Computed values

Calculations on the reaction O-H* + AlMe3 → O-AlMe2* + CH4 (AlMe3 = trimethylaluminium) on methylated amorphous SiO2 with 2.8 Si-CH3/nm² and 1.4 OH/nm² (model of SiOCH) (1.45 nm² surface unit cell) with rev-vdW-DF2//r²SCAN+rVV10 (remark: r2SCAN+rVV10 missed its lab check on barriers; one patch of a glass that a learned potential made; the slab may have a lower form) yield an activation barrier from the adsorbed state of 0.35 eV and an apparent barrier (transition state vs. separated reactants) of -0.51 eV.
With HSE06-D3(BJ)//r²SCAN+rVV10, we obtain for the etch step (*Ge)(*Si)(*SiH)SiF + HF(g) + H2O(g) → (*Si)(*SiH)SiF2 + *GeH + H2O(g) (HF breaking the Si-Ge back bond, with H2O as the proton's relay; Ge in place of one of the site's Si neighbours) on Si(100)-(2×1), with one H on each dimer atom (1.18 nm² cell) (remark: r2SCAN+rVV10 missed its lab check on barriers; a higher saddle may lie on the way; the saddle covers only a later part of the step) an activation energy from the adsorbed state of 1.23 eV and an energy of the transition state relative to the isolated reactants of 0.44 eV.